- calcium cyanamide in R-3m, No. 166, strained +1.5% in shear between [0001] and [1-100]: PET-OMAD-S (machine-learned potential) E_strained − E_unstrained 0.082 meV atom⁻¹, tangential stress 0.099 GPa
- W2ReO9 in P-3m1, No. 164, (0001)-plane biaxial strain: +2.4%, cell clamped out of plane: GGA-PBEsol (remark: doubtful) E_strained − E_unstrained 24.41 meV atom⁻¹
- ordered NiGe0.125Si0.875 in Cm, No. 8, -1.6% (001) biaxial strain: GFN1-xTB (tight binding) (remark: doubtful: it relaxed to a cell whose proportions differ from the given one's by over 8%) E_strained − E_unstrained 0.936 meV atom⁻¹, mean in-plane normal stress in the tension-positive convention -1.219 GPa
- CuGaPCl in R3m, No. 160, +4.5% strain along the [0001] axis, no transverse cell relaxation: PET-MAD-S 1.6 (machine-learned potential) E_strained − E_unstrained 13.71 meV atom⁻¹, uniaxial stress (tension positive) 4.737 GPa
- carbon in Fd-3m, No. 227, strained +1.8% in shear between [110] and [001]: GGA-PBEsol E_strained − E_unstrained 3.273 meV atom⁻¹, tangential stress 10.38 GPa
- CdZn2S2Se in I-4m2, No. 119, +2% strain along the [100] axis, no transverse cell relaxation: optB88-vdW E_strained − E_unstrained 2.829 meV atom⁻¹, uniaxial stress (tension positive) 1.895 GPa
- zinc-blende cadmium sulfide in F-43m, No. 216, +3% strain along the [001] axis, no transverse cell relaxation: PBEsol+D3(BJ) E_strained − E_unstrained 5.405 meV atom⁻¹, uniaxial stress (tension positive) 2.322 GPa
- RuNiAl3 in I4mm, +2% biaxial strain in the (110) plane, other dimensions held: SevenNet-l3i5 (machine-learned potential) E_strained − E_unstrained 10.43 meV atom⁻¹, mean in-plane normal stress in the tension-positive convention 6.017 GPa
- ordered Ge0.5Si2Sn0.5C2 in P3m1, No. 156, -2% (10-10) biaxial strain: MACE-MPA-0 (machine-learned potential) E_strained − E_unstrained 8.006 meV atom⁻¹, mean in-plane normal stress in the tension-positive convention -4.936 GPa
- Sn2Si7C in P1, No. 1, -2.4% (001) biaxial strain: GGA-PBEsol (remark: doubtful: it relaxed to a cell whose proportions differ from the given one's by over 8%) E_strained − E_unstrained 11.28 meV atom⁻¹, mean in-plane normal stress in the tension-positive convention -3.449 GPa
- ordered Cd0.5Zn0.5Te in R3m, No. 160, strained +1.2% in shear between [1-100] and [0001]: GGA-PBE E_strained − E_unstrained 0.209 meV atom⁻¹, tangential stress 0.172 GPa
- PbGeSi14 in P-42m, -0.8% uniaxial strain along [001]: GFN1-xTB (tight binding) E_strained − E_unstrained 0.362 meV atom⁻¹, uniaxial stress (tension positive) -0.613 GPa
- CZTSe in I-42m, No. 121, uniaxial strain ∥ [100]: +0.8%: GGA-PBE E_strained − E_unstrained 0.183 meV atom⁻¹, uniaxial stress (tension positive) 0.326 GPa
- MoP in P-6m2, -3% biaxial strain in the (0001) plane: PET-MAD-S 1.6 (machine-learned potential) E_strained − E_unstrained 28.61 meV atom⁻¹, mean in-plane normal stress in the tension-positive convention -11.19 GPa
- ErZn5 in P6/mmm, No. 191, uniaxial strain ∥ [0001]: -1%: MACE-MPA-0 (machine-learned potential) E_strained − E_unstrained 0.744 meV atom⁻¹, uniaxial stress (tension positive) -1.440 GPa
- ordered Zr0.125Ti0.875Si in Pmmm, No. 47, uniaxial strain ∥ [100]: -1%: MACE-MPA-0 (machine-learned potential) E_strained − E_unstrained 0.147 meV atom⁻¹, uniaxial stress (tension positive) -0.297 GPa
- SiO2 in P6522, +1.5% uniaxial strain along [0001]: GGA-PBE E_strained − E_unstrained 1.131 meV atom⁻¹, uniaxial stress (tension positive) 1.336 GPa
- NbSSe in P-6m2, No. 187, uniaxial strain ∥ [0001]: -3%: PBE+D3(BJ) E_strained − E_unstrained 4.677 meV atom⁻¹, uniaxial stress (tension positive) -2.597 GPa
- CsCl-type TiCo, uniaxial strain ∥ [111]: -2.25%: PET-OMat-S (machine-learned potential) E_strained − E_unstrained 3.897 meV atom⁻¹, uniaxial stress (tension positive) -4.223 GPa
- ordered Hf0.5Ti0.5O2 in Cm, No. 8, uniaxial strain ∥ [010]: +1%: GGA-PBE E_strained − E_unstrained 0.787 meV atom⁻¹, uniaxial stress (tension positive) 1.876 GPa
- HfZr2N3 in P-3m1, No. 164, uniaxial strain ∥ [11-20]: +2.4%: PET-OMAD-S (machine-learned potential) E_strained − E_unstrained 6.042 meV atom⁻¹, uniaxial stress (tension positive) 6.891 GPa
- HfSnSe4, 2D sheet, uniaxial strain of +1% parallel to the shortest primitive vector: SevenNet-0 (machine-learned potential) E_strained − E_unstrained 0.507 meV atom⁻¹, uniaxial stress (tension positive) 0.382 N/m
- titanium arsenide in P63/mmc, No. 194, strained +1.5% in shear between [1-100] and [11-20]: PET-MAD-S 1.6 (machine-learned potential) E_strained − E_unstrained 0.822 meV atom⁻¹, tangential stress 1.009 GPa
- PdTiMoSe6, 2D sheet, under an in-plane biaxial strain of -2.4%: GGA-PBE E_strained − E_unstrained 11.62 meV atom⁻¹, mean in-plane stress (σxx + σyy)/2 (negative in compression) -2.280 N/m